Simulation summary

Mg2PbBi2 (space group P-3m1)
functional: HSE06
calculated E_g (direct): 0.66 eV

Cs2Se2O5 (space group C2/c)
functional: DD-r2SCANH with spin-orbit coupling
calculated band-gap energy: 7.31 eV